DFT results

hybrid DFT (HSE06) predicts that NaNiCO7S (space group P2_1) has a theoretical least direct gap of 2.25 eV. hybrid DFT (HSE06) gives Ce2Br5Cl (space group Pm) a theoretical least direct gap of 4.39 eV.